DFT results

crystal	case	functional	remark	core-level Cl 2p3/2 binding energy (from the vacuum level of the adsorbate-free surface, calibrated to one measured line) [eV]
fluorinated monoclinic HfO2(-111), with 18.3 F per nm²	Cl atom (bonded to Ta; Cl-Ta 2.29 Å; one of 2 alike) of intact adsorbed TaCl5, coverage 0.76 per nm²	PBEsol ΔSCF on r2SCAN+rVV10 geometries	its lab check passed, but had no case like this; the surface is metastable, as it has a lower form; partly dissociated, with a bond stretched by over 18%; a bond of the surface opens	205.79
α-cristobalite SiO₂(101) surface with 4.9 single silanol groups per nm²	Cl atom (in Cl2HOV; bonded to V; one of 2 alike) of the adsorbed product of the step O-VCl3* + H2O + H2O → O-VCl2(OH)* + HCl + H2O (earlier: VCl4 binds at O-H and loses Cl as HCl), adsorbed at an areal density of 0.61/nm²	PBEsol ΔSCF on r2SCAN+rVV10 geometries	its lab check passed, but had no case like this; the product may have lower forms	204.52